Computed values

* Cd₃HgZnSe₅ (Cm): r2SCAN meta-GGA cell parameter a 7.402 Å, b-axis length 21.37 Å, lattice constant c 7.408 Å
* PdPb₂ (I4/mcm), Ni_Pd, site fraction 1/8: DFT (PBE) cell parameter a 6.999 Å, lattice constant c 5.908 Å, ⟨d⟩ from the doped site to its 10 NNs 2.945 Å, change in cell volume per atom -0.969 %
* Al₂InN₃ (Cmc2₁): DFT (PBE) cell parameter a 9.834 Å, b-axis length 5.655 Å, lattice constant c 5.249 Å
* 1T-NiTe₂, Pt_Ni, site fraction 1/9: DFT (PBEsol) cell parameter a 3.878 Å, lattice constant c 5.108 Å, ⟨d⟩ from the doped site to its 6 NNs 2.670 Å, change in cell volume per atom 1.284 %
* Sc₅AlN₆ (C2/m), Se_N (next to 6 Sc), site fraction 1/12: DFT (PBE) cell parameter a 16.66 Å, b-axis length 3.202 Å, lattice constant c 5.589 Å, ⟨d⟩ from the doped site to its 6 NNs 2.467 Å, change in cell volume per atom 6.073 %
* Mo₂S₃Te (P3m1), Bi_Te, site fraction 1/4: PBE+D3(BJ) cell parameter a 3.216 Å, lattice constant c 12.54 Å, ⟨d⟩ from the doped site to its 3 NNs 2.902 Å, change in cell volume per atom -0.024 %
* NbSeTe (P3m1), Sb substituting for Se (site 2 of 4), 25% Sb: PBE+D3(BJ) cell parameter a 3.491 Å, lattice constant c 25.90 Å, ⟨d⟩ from the doped site to its 3 NNs 2.903 Å, change in cell volume per atom 0.202 %
* Mg₅Pb (P6̄2m), Sn_Mg (next to 10 Mg and 2 Pb), site fraction 1/30: DFT (PBEsol) cell parameter a 5.534 Å, lattice constant c 5.316 Å, ⟨d⟩ from the doped site to its 12 NNs 3.224 Å, change in cell volume per atom 0.146 %
* alpha-TiPt, Ag_Pt, site fraction 1/16: DFT (PBE) cell parameter a 4.642 Å, b-axis length 2.779 Å, lattice constant c 4.889 Å, ⟨d⟩ from the doped site to its 12 NNs 2.855 Å, change in cell volume per atom 0.508 %
* CdHgZnS₃ (P3m1), Ag_Cd (site 2 of 2), dopant: Ag, 16.7%: r2SCAN meta-GGA cell parameter a 4.016 Å, lattice constant c 20.12 Å, ⟨d⟩ from the doped site to its 4 NNs 2.501 Å, change in cell volume per atom -0.856 %
* wurtzite AlP: DFT (PBEsol) cell parameter a 3.862 Å, lattice constant c 6.340 Å
* 2H-WS₂ (P6₃/mmc), N_S, +2% (0001) epitaxial strain, dopant fraction 1/16: PBE+D3(BJ) cell parameter a 3.217 Å, lattice constant c 11.98 Å, ⟨d⟩ from the doped site to its 3 NNs 2.027 Å, change in cell volume per atom -0.632 %
* SnS2, sheet: DFT (PBEsol) cell parameter a 3.644 Å, avg. NN distance r_NN 2.570 Å, vertical distance between the top and bottom atoms 2.950 Å, average distance from S to its 3 nearest neighbors 2.570 Å
* rock-salt LaTe (Fm3̄m), I_Te, site fraction 1/16: r2SCAN meta-GGA cell parameter a 6.492 Å, ⟨d⟩ from the doped site to its 6 NNs 3.313 Å, change in cell volume per atom 0.062 %
* In₃Al₂GaN₆ (Cm): DFT (PBEsol) cell parameter a 5.745 Å, b-axis length 9.951 Å, lattice constant c 5.804 Å
* NbW₂S₆, Cl_S (next to 1 Nb and 2 W) in a sheet, site fraction 1/30: r2SCAN meta-GGA cell parameter a 3.250 Å, b-axis length 16.89 Å, vertical distance between the top and bottom atoms 3.197 Å, ⟨d⟩ from the doped site to its 3 NNs 2.523 Å, relative change in area per atom -0.140 %